Simulation summary

Compound	System	Method	Zn-As distance at the transition state (a bond that the reaction forms) [Å]	C-In distance at the transition state (a bond that the reaction forms) [Å]	Zn-C distance at the transition state (a bond that the reaction breaks) [Å]	Lower bound on the transition state's imaginary frequency [cm-1]
bare InAs film surface, (110) orientation	reaction ZnEt2 → ZnEt* + Et* (dissociative adsorption), cell cross-section 1.57 nm² parallel to the surface	r2SCAN+rVV10	2.46	2.34	2.36	65